{"compound": "HfSc22EuTe12S24", "space_group": "Pmm2", "method": "r²SCAN+rVV10", "calculated bandgap energy [eV]": 0.1}
{"compound": "Li2SnF6", "space_group": "P-31m", "method": "r²SCAN+rVV10", "CB to CB+1 separation ΔE at the CBM k-point [eV]": 4.98, "smallest energy separation to the next band among states near the valence band maximum [eV]": 0.03, "hole effective mass in the lightest direction [m0]": 4.03, "effective hole mass m_h* along the direction of largest mass [m0]": 18.36, "splitting between the spin-up and spin-down valence band maxima [eV]": 0.00, "VB1–VB2 splitting at the VBM [eV]": 0.39}
{"compound": "Cd3Hg2CaF12", "space_group": "Pmm2", "method": "r²SCAN+rVV10", "G [GPa]": 32, "Young's modulus [GPa]": 87}
{"compound": "Cd10P2O4S9F4", "space_group": "I-4", "method": "r²SCAN+rVV10", "mass per unit volume [g/cm3]": 4.44, "ΔE vs. competing phases [meV per atom]": 38, "cohesive energy of the solid [eV per atom]": 3.57}
{"compound": "Hg3Re4Nb4Ti4", "space_group": "I4/mmm", "method": "r²SCAN", "atomic volume [Å³ per atom]": 17}
{"compound": "Zn4MgO5", "space_group": "Pna2_1", "method": "HSE06", "formation energy per atom [eV per atom]": -1.8}
{"compound": "HfNiH3", "space_group": "Cmcm", "method": "r²SCAN", "formation energy per atom [eV per atom]": -0.4}
{"compound": "Sn4PbBa3O12", "space_group": "P4mm", "method": "LDA", "G [GPa]": 96, "Young's modulus [GPa]": 239}
{"compound": "YPb2SbO6", "space_group": "C2", "method": "r²SCAN", "calculated minimum direct band gap [eV]": 3.37}
{"compound": "Zn4VZr", "space_group": "F-43m", "method": "r²SCAN", "calculated bandgap energy [eV]": 0.0}
{"compound": "K2CuP", "space_group": "Cmcm", "method": "r²SCAN+rVV10", "atomic volume [Å³ per atom]": 25}
{"compound": "TiHf2C3", "space_group": "P-3m1", "method": "r²SCAN", "mass per unit volume [g/cm3]": 10.40, "ΔE vs. competing phases [meV per atom]": 41, "cohesive energy of the solid [eV per atom]": 7.72, "N(E_F) [per eV per atom]": 0.12}